Relaxed structures from a DFT study of O on Si's site at the 30° Shockley partial in Si (Fd-3m)

They can include metastable forms and reference structures, such as a clean host or a free molecule. Learned potentials proposed many of the starting structures, and made any amorphous part.

The defect in the dipole's cell (OSi575), relaxed in r2SCAN:
576
Lattice="20.5541 -18.8822 0.9265 19.5229 18.8822 -0.7957 0 0 15.3992" pbc="T T T"
Si 11.983 6.656 -0.263
Si 11.99 9.038 -0.307
Si 27.574 9.805 -0.277
Si 25.388 6.662 -0.169
Si 25.366 9.011 -0.186
Si 14.227 9.828 -0.2
Si 14.247 12.201 -0.185
Si 16.551 3.537 -0.074
Si 23.234 3.527 -0.052
Si 16.499 5.895 -0.143
Si 23.176 5.879 -0.117
Si 18.725 6.671 -0.116
Si 18.705 9.028 -0.137
Si 20.931 9.806 -0.135
Si 20.937 12.163 -0.111
Si 23.159 12.945 -0.138
Si 16.494 12.964 -0.12
Si 16.549 15.324 -0.053
Si 23.192 15.302 -0.075
Si 21.024 2.741 -0.029
Si 18.795 16.11 -0.028
Si 12.379 -0.413 0.143
Si 18.918 -0.395 0.098
Si 14.551 0.39 0.077
Si 21.125 0.388 0.09
Si 23.563 -3.513 0.247
Si 19.051 -2.748 0.194
Si 25.799 -0.365 0.167
Si 28.09 0.455 0.215
Si 12.422 -2.782 0.265
Si 25.8 -2.72 0.308
Si 28.092 -6.638 0.428
Si 10.289 -6.042 0.425
Si 10.284 -3.732 0.429
Si 8.052 -6.743 0.545
Si 30.318 -5.793 0.538
Si 30.31 -3.386 0.503
Si 5.878 -2.781 0.662
Si 32.529 -2.521 0.804
Si 5.95 -0.398 0.84
Si 3.785 0.407 0.929
Si 39.544 -0.404 1.056
Si 32.766 -0.07 1.105
Si 37.354 0.41 1.098
O 31.435 0.974 1.15
Si 4.066 2.762 1.153
Si 6.335 3.529 1.239
Si 6.379 5.895 1.32
Si 31.102 2.619 1.407
Si 33.196 3.624 1.361
Si 33.148 5.955 1.439
Si 8.628 6.652 1.524
Si 28.713 6.685 1.583
Si 28.697 9.028 1.618
Si 10.874 9.853 1.589
Si 9.184 -0.629 1.712
Si 10.951 2.694 1.683
Si 13.135 5.884 1.688
Si 26.511 5.883 1.743
Si 15.352 9.043 1.737
Si 24.256 9.793 1.747
Si 13.174 3.519 1.769
Si 26.56 3.53 1.812
Si 19.843 5.883 1.819
Si 15.365 6.678 1.764
Si 22.062 6.662 1.807
Si 22.038 9.015 1.787
Si 17.586 9.816 1.784
Si 24.254 12.142 1.768
Si 17.601 12.177 1.806
Si 19.833 12.955 1.822
Si 17.681 2.747 1.875
Si 24.357 2.742 1.874
Si 19.899 3.528 1.883
Si 19.882 15.312 1.889
Si 22.11 16.104 1.874
Si 22.277 -0.4 2.003
Si 11.244 0.366 2.038
Si 17.804 0.393 2.019
Si 24.485 0.39 1.985
Si 17.973 -16.104 2.065
Si 20.199 -15.313 2.06
Si 20.247 -12.955 2.137
Si 20.181 -3.533 2.127
Si 15.725 -2.755 2.134
Si 22.399 -2.752 2.143
Si 15.598 -0.4 2.051
Si 15.837 -12.156 2.177
Si 22.478 -12.17 2.162
Si 15.828 -9.808 2.213
Si 22.496 -9.807 2.198
Si 18.042 -9.023 2.185
Si 18.017 -6.671 2.179
Si 24.728 -6.653 2.242
Si 13.57 -5.911 2.236
Si 20.235 -5.887 2.177
Si 13.527 -3.557 2.191
Si 11.389 -9.074 2.33
Si 24.731 -9.022 2.253
Si 26.965 -5.85 2.332
Si 26.95 -3.47 2.274
Si 9.169 -2.89 2.321
Si 29.201 -9.846 2.414
Si 11.376 -6.735 2.36
Si 29.197 -2.632 2.424
Si 31.442 -6.643 2.481
Si 6.946 -5.97 2.49
Si 6.962 -3.628 2.537
Si 29.135 -0.243 2.451
Si 33.676 -5.845 2.634
Si 33.701 -3.46 2.685
Si 7.254 0.362 2.69
Si 35.985 -2.755 2.795
Si 2.713 -0.408 2.848
Si 0.522 0.4 2.895
Si 36.199 -0.396 2.981
Si 34.02 0.446 3.055
Si 7.479 2.704 3.147
Si 34.21 2.796 3.281
Si 29.86 3.474 3.356
Si 29.824 5.845 3.441
Si 32.02 6.679 3.383
Si 9.749 3.433 3.539
Si 9.754 5.827 3.483
Si 11.99 9.039 3.541
Si 11.988 6.655 3.585
Si 14.222 9.842 3.643
Si 27.589 9.788 3.568
Si 14.319 2.738 3.736
Si 27.653 2.729 3.739
Si 16.493 5.89 3.706
Si 23.184 5.879 3.73
Si 18.72 6.669 3.734
Si 25.398 6.666 3.674
Si 18.704 9.027 3.711
Si 25.371 9.015 3.66
Si 20.93 9.807 3.714
Si 14.234 12.221 3.653
Si 20.943 12.165 3.736
Si 23.167 12.946 3.709
Si 16.484 12.968 3.729
Si 21.028 2.741 3.818
Si 16.544 3.53 3.778
Si 23.237 3.526 3.794
Si 16.529 15.328 3.796
Si 23.213 15.305 3.769
Si 18.774 16.11 3.823
Si 18.957 -0.395 3.937
Si 21.163 0.388 3.927
Si 21.278 -16.115 3.979
Si 16.897 -15.306 4.019
Si 23.52 -15.323 4.011
Si 19.055 -2.751 4.041
Si 12.227 -0.431 4.048
Si 25.441 -0.425 3.982
Si 14.44 0.387 3.957
Si 27.584 0.379 4.035
Si 16.92 -12.954 4.09
Si 23.577 -12.963 4.09
Si 19.14 -12.17 4.072
Si 19.145 -9.816 4.107
Si 14.707 -9.047 4.148
Si 21.369 -9.035 4.119
Si 14.689 -6.694 4.148
Si 21.346 -6.68 4.111
Si 16.899 -5.898 4.105
Si 23.571 -5.904 4.149
Si 23.516 -3.552 4.093
Si 16.847 -3.543 4.058
Si 12.415 -2.778 4.121
Si 25.819 -12.188 4.162
Si 12.501 -9.864 4.221
Si 25.843 -9.821 4.191
Si 25.732 -2.76 4.151
Si 28.082 -9.042 4.313
Si 28.089 -6.664 4.279
Si 10.245 -5.923 4.281
Si 10.225 -3.561 4.293
Si 8.05 -6.744 4.396
Si 30.328 -5.862 4.39
Si 30.35 -3.487 4.361
Si 5.919 -2.8 4.504
Si 32.618 -2.733 4.649
Si 6.131 -0.436 4.628
Si 30.642 0.466 4.586
Si 3.923 0.388 4.732
Si 32.808 -0.377 4.893
Si 39.453 -0.402 4.923
Si 37.246 0.4 4.968
Si 4.085 2.753 4.992
Si 6.348 3.517 5.073
Si 33.078 3.569 5.212
Si 6.386 5.886 5.161
Si 30.883 2.727 5.286
Si 33.112 5.913 5.292
Si 8.631 6.645 5.37
Si 28.732 6.621 5.426
Si 10.875 9.837 5.448
Si 10.926 2.681 5.549
Si 13.127 5.874 5.542
Si 28.707 8.983 5.458
Si 13.161 3.505 5.624
Si 26.507 5.887 5.595
Si 15.359 6.674 5.612
Si 15.349 9.041 5.58
Si 22.037 9.014 5.635
Si 17.586 9.812 5.631
Si 24.255 9.79 5.595
Si 24.25 12.139 5.621
Si 17.603 12.173 5.649
Si 17.684 2.748 5.722
Si 24.348 2.739 5.728
Si 19.901 3.528 5.731
Si 26.549 3.542 5.655
Si 19.845 5.883 5.666
Si 22.063 6.661 5.653
Si 19.835 12.954 5.666
Si 19.886 15.312 5.727
Si 22.117 16.104 5.711
Si 17.829 0.394 5.843
Si 17.952 -16.118 5.929
Si 20.181 -15.322 5.918
Si 15.632 -0.401 5.856
Si 22.221 -0.405 5.9
Si 28.876 -0.406 5.871
Si 24.408 0.388 5.904
Si 20.233 -12.965 5.99
Si 15.805 -12.178 6.026
Si 22.463 -12.179 6.015
Si 22.482 -9.821 6.049
Si 18.029 -9.036 6.036
Si 18.007 -6.681 6.034
Si 20.225 -5.897 6.03
Si 13.533 -3.563 6.039
Si 20.169 -3.541 5.982
Si 15.729 -2.757 5.975
Si 22.384 -2.759 5.999
Si 11.095 0.347 5.99
Si 15.812 -9.825 6.065
Si 11.388 -9.088 6.149
Si 24.715 -9.044 6.104
Si 24.703 -6.684 6.09
Si 13.573 -5.918 6.077
Si 26.894 -3.54 6.109
Si 11.378 -6.748 6.157
Si 26.934 -5.9 6.174
Si 29.124 -2.735 6.199
Si 29.2 -9.854 6.264
Si 31.444 -6.667 6.347
Si 6.939 -5.972 6.341
Si 9.144 -2.879 6.298
Si 6.945 -3.633 6.415
Si 33.684 -5.889 6.517
Si 33.724 -3.522 6.592
Si 2.762 -0.407 6.636
Si 7.095 0.39 6.641
Si 35.981 -2.758 6.661
Si 0.563 0.398 6.688
Si 36.072 -0.387 6.869
Si 33.834 0.431 6.939
Si 9.145 -0.626 6.955
Si 7.452 2.721 7.017
Si 34.134 2.778 7.121
Si 32.021 6.7 7.241
Si 29.846 3.486 7.317
Si 9.747 5.83 7.338
Si 29.834 5.855 7.345
Si 9.735 3.441 7.395
Si 11.985 6.65 7.44
Si 11.992 9.03 7.397
Si 27.583 9.781 7.395
Si 25.39 6.663 7.525
Si 25.367 9.01 7.509
Si 14.23 9.818 7.5
Si 14.254 12.185 7.515
Si 14.334 2.739 7.585
Si 27.648 2.755 7.584
Si 16.552 3.539 7.627
Si 23.232 3.527 7.646
Si 16.498 5.899 7.556
Si 23.178 5.879 7.581
Si 18.726 6.671 7.585
Si 18.704 9.028 7.562
Si 20.93 9.805 7.565
Si 20.936 12.163 7.586
Si 23.158 12.943 7.559
Si 16.496 12.959 7.576
Si 16.553 15.319 7.641
Si 23.19 15.301 7.622
Si 21.021 2.741 7.671
Si 18.795 16.108 7.667
Si 21.289 -16.118 7.82
Si 12.384 -0.414 7.845
Si 18.907 -0.398 7.807
Si 25.598 -0.407 7.804
Si 14.557 0.39 7.78
Si 21.109 0.387 7.805
Si 27.793 0.413 7.778
Si 16.844 -15.323 7.864
Si 23.531 -15.327 7.851
Si 16.9 -12.967 7.938
Si 23.581 -12.968 7.933
Si 19.124 -12.179 7.921
Si 16.838 -3.54 7.911
Si 23.521 -3.543 7.943
Si 19.046 -2.752 7.895
Si 25.824 -12.197 8.007
Si 19.14 -9.822 7.957
Si 25.843 -9.828 8.039
Si 14.703 -9.042 8
Si 21.365 -9.037 7.97
Si 14.68 -6.691 8.001
Si 21.348 -6.68 7.962
Si 16.89 -5.895 7.957
Si 23.573 -5.9 7.999
Si 12.423 -2.783 7.964
Si 25.745 -2.757 7.996
Si 12.49 -9.834 8.073
Si 28.082 -6.666 8.128
Si 10.29 -6.046 8.12
Si 10.285 -3.735 8.126
Si 28.081 -9.046 8.163
Si 8.057 -6.76 8.23
Si 30.317 -5.844 8.233
Si 30.316 -3.456 8.191
Si 5.877 -2.782 8.359
Si 32.59 -2.717 8.518
Si 5.951 -0.399 8.533
Si 3.786 0.406 8.618
Si 39.522 -0.403 8.728
Si 37.321 0.401 8.758
Si 4.069 2.76 8.849
Si 32.793 -0.372 8.927
Si 6.337 3.528 8.938
Si 6.379 5.893 9.02
Si 33.106 3.605 9.093
Si 33.131 5.943 9.147
Si 8.627 6.648 9.225
Si 30.903 2.847 9.303
Si 28.707 6.694 9.272
Si 28.693 9.034 9.305
Si 10.875 9.845 9.295
Si 9.184 -0.63 9.411
Si 10.951 2.693 9.384
Si 13.136 5.884 9.392
Si 26.507 5.891 9.443
Si 15.352 9.044 9.444
Si 24.259 9.791 9.446
Si 13.175 3.519 9.472
Si 26.548 3.541 9.514
Si 19.847 5.883 9.52
Si 15.365 6.679 9.468
Si 22.067 6.66 9.509
Si 22.041 9.014 9.486
Si 17.588 9.815 9.484
Si 24.255 12.141 9.466
Si 17.602 12.175 9.506
Si 19.834 12.954 9.521
Si 17.685 2.748 9.577
Si 24.351 2.741 9.576
Si 19.905 3.528 9.588
Si 19.883 15.312 9.586
Si 22.111 16.104 9.571
Si 22.27 -0.4 9.724
Si 11.243 0.365 9.738
Si 17.81 0.395 9.733
Si 24.472 0.389 9.712
Si 17.956 -16.116 9.758
Si 20.186 -15.321 9.754
Si 20.238 -12.964 9.833
Si 20.176 -3.535 9.83
Si 15.727 -2.754 9.835
Si 22.393 -2.754 9.848
Si 15.603 -0.398 9.757
Si 28.814 -0.383 9.755
Si 15.819 -12.16 9.88
Si 22.469 -12.18 9.86
Si 15.821 -9.811 9.914
Si 22.485 -9.82 9.897
Si 18.036 -9.027 9.885
Si 18.014 -6.674 9.88
Si 24.705 -6.68 9.939
Si 13.571 -5.909 9.935
Si 20.231 -5.89 9.879
Si 13.528 -3.555 9.891
Si 11.388 -9.072 10.027
Si 24.717 -9.042 9.952
Si 26.936 -5.892 10.025
Si 26.897 -3.53 9.959
Si 9.169 -2.892 10.018
Si 30.888 0.601 9.969
Si 29.201 -9.851 10.116
Si 11.375 -6.734 10.057
Si 29.12 -2.711 10.051
Si 31.447 -6.655 10.188
Si 6.949 -5.979 10.179
Si 6.963 -3.635 10.231
Si 33.696 -5.897 10.359
Si 33.742 -3.534 10.423
Si 7.251 0.361 10.388
Si 36.01 -2.768 10.5
Si 2.714 -0.408 10.533
Si 0.524 0.401 10.57
Si 36.289 -0.413 10.693
Si 34.128 0.397 10.752
Si 7.479 2.703 10.847
Si 34.207 2.773 10.961
Si 32.031 6.72 11.092
Si 9.749 3.434 11.24
Si 29.799 3.713 11.191
Si 9.754 5.827 11.185
Si 29.795 6.018 11.211
Si 11.99 9.042 11.25
Si 11.987 6.658 11.29
Si 27.589 9.792 11.266
Si 14.32 2.738 11.438
Si 27.664 2.771 11.439
Si 16.494 5.89 11.408
Si 23.19 5.878 11.435
Si 18.722 6.669 11.435
Si 25.402 6.666 11.382
Si 18.705 9.028 11.412
Si 25.372 9.016 11.363
Si 14.225 9.836 11.36
Si 20.932 9.807 11.414
Si 14.241 12.212 11.385
Si 20.944 12.165 11.435
Si 23.169 12.946 11.408
Si 16.491 12.962 11.434
Si 21.038 2.742 11.525
Si 16.545 3.531 11.479
Si 23.249 3.524 11.504
Si 16.541 15.319 11.504
Si 23.213 15.305 11.468
Si 18.785 16.108 11.526
Si 21.284 -16.115 11.667
Si 16.89 -15.308 11.709
Si 23.524 -15.322 11.705
Si 19.063 -2.745 11.747
Si 12.225 -0.431 11.748
Si 18.977 -0.39 11.653
Si 25.549 -0.39 11.685
Si 14.437 0.387 11.659
Si 21.19 0.391 11.657
Si 27.722 0.414 11.668
Si 16.923 -12.953 11.785
Si 23.579 -12.961 11.787
Si 19.142 -12.168 11.768
Si 19.149 -9.811 11.806
Si 14.716 -9.027 11.849
Si 21.372 -9.029 11.819
Si 14.696 -6.678 11.849
Si 21.353 -6.672 11.812
Si 16.906 -5.888 11.806
Si 23.579 -5.893 11.849
Si 16.853 -3.536 11.761
Si 23.53 -3.536 11.795
Si 12.414 -2.777 11.821
Si 25.75 -2.74 11.848
Si 25.821 -12.185 11.861
Si 12.511 -9.833 11.923
Si 25.846 -9.816 11.891
Si 28.085 -9.033 12.013
Si 28.094 -6.652 11.975
Si 10.245 -5.921 11.979
Si 10.224 -3.56 11.991
Si 30.344 -3.435 12.032
Si 8.049 -6.741 12.093
Si 30.33 -5.825 12.076
Si 5.919 -2.804 12.2
Si 32.635 -2.714 12.34
Si 6.126 -0.438 12.325
Si 3.916 0.389 12.429
Si 30.958 0.611 12.424
Si 39.512 -0.406 12.62
Si 33.024 -0.383 12.659
Si 37.332 0.405 12.662
Si 4.085 2.754 12.69
Si 6.348 3.52 12.772
Si 33.15 3.63 12.907
Si 6.388 5.891 12.861
Si 30.951 2.876 13.012
Si 33.152 5.962 12.988
Si 8.632 6.654 13.07
Si 10.873 9.864 13.147
Si 10.924 2.68 13.249
Si 13.127 5.873 13.242
Si 28.712 6.704 13.185
Si 28.696 9.042 13.189
Si 13.159 3.504 13.324
Si 26.514 5.889 13.307
Si 15.36 6.67 13.316
Si 15.352 9.036 13.289
Si 22.038 9.015 13.335
Si 17.587 9.812 13.333
Si 24.256 9.791 13.297
Si 24.25 12.14 13.322
Si 17.687 2.749 13.422
Si 24.371 2.742 13.442
Si 19.904 3.529 13.432
Si 26.57 3.537 13.376
Si 19.846 5.884 13.366
Si 22.065 6.662 13.354
Si 17.606 12.172 13.355
Si 19.839 12.954 13.369
Si 19.891 15.312 13.432
Si 22.121 16.106 13.413
Si 29.046 -0.315 13.534
Si 17.828 0.396 13.543
Si 17.983 -16.109 13.608
Si 20.203 -15.312 13.606
Si 15.632 -0.399 13.556
Si 22.312 -0.391 13.619
Si 24.536 0.396 13.64
Si 20.246 -12.954 13.686
Si 22.474 -12.167 13.712
Si 15.838 -12.145 13.724
Si 22.494 -9.807 13.747
Si 18.046 -9.017 13.736
Si 18.022 -6.665 13.734
Si 20.24 -5.881 13.732
Si 13.534 -3.557 13.739
Si 20.189 -3.526 13.684
Si 15.731 -2.753 13.676
Si 22.41 -2.745 13.706
Si 11.09 0.347 13.689
Si 15.831 -9.798 13.764
Si 24.727 -9.025 13.803
Si 24.722 -6.66 13.789
Si 13.577 -5.909 13.778
Si 26.929 -3.496 13.804
Si 11.391 -9.07 13.854
Si 11.38 -6.734 13.859
Si 26.955 -5.865 13.871
Si 29.158 -2.663 13.885
Si 29.203 -9.842 13.965
Si 31.44 -6.627 14.047
Si 6.94 -5.972 14.043
Si 9.143 -2.879 13.998
Si 6.944 -3.633 14.115
Si 33.678 -5.843 14.232
Si 33.7 -3.455 14.318
Si 2.772 -0.406 14.345
Si 7.088 0.389 14.341
Si 35.989 -2.754 14.361
Si 0.578 0.401 14.403
Si 36.227 -0.399 14.579
Si 34.06 0.453 14.618
Si 9.139 -0.626 14.655
Si 7.448 2.721 14.717
Si 34.232 2.811 14.787
Si 32.046 6.726 14.937
Si 29.897 3.535 15.026
Si 9.746 5.832 15.036
Si 9.732 3.442 15.094
Si 29.859 5.897 15.064
Si 14.332 2.738 15.283
Si 27.712 2.763 15.297
Si 21.294 -16.113 15.519
Si 16.915 -15.294 15.548
Si 23.535 -15.322 15.55
Si 23.586 -12.961 15.633
Si 16.932 -12.942 15.633
Si 19.15 -12.158 15.619
Si 16.843 -3.535 15.61
Si 25.828 -12.187 15.707
Si 19.158 -9.803 15.656
Si 25.851 -9.815 15.738
Si 14.714 -9.029 15.7
Si 21.382 -9.018 15.67
Si 14.685 -6.681 15.701
Si 21.37 -6.659 15.662
Si 16.896 -5.888 15.656
Si 23.599 -5.874 15.7
Si 12.501 -9.814 15.774
Si 28.087 -9.025 15.863
